Formula  Symmetry  System  Functional  Work function Φ [eV]
tetragonal TiTa4W5(110) surface  P4/mmm  9.0 Å film  DFT-HSE06  5.0
YNi2Sb2  -  film with its surfaces parallel to the (100) planes, about 9 Å thick (on the ordered crystal's own axes)  DFT-r2SCAN  4.2